Computed values

Q: What does HSE06 on r2SCAN geometries give for an O atom (bonded to 3 In; to 3 In and 1 Zn without the defect; 3.80 Å from the defect) at an O vacancy holding one H (charge -1; as H on metal; the missing O was bonded to 1 In and 2 Zn; nearest metals Zn at 1.2 Å, In at 1.9 Å, Zn at 2.1 Å, Ga at 3.1 Å and Zn at 3.7 Å) in low-density amorphous InGaZnO4 (5.53 g/cm³) (remark: such values missed their lab check; a learned potential made the glass; metals trap two of the electrons, and in HSE06 such forms are almost never as stable as charge +1; includes a lasting rearrangement of the glass)?
A: The ¹⁷O NMR quadrupolar coupling parameter C_Q is 5.63 MHz.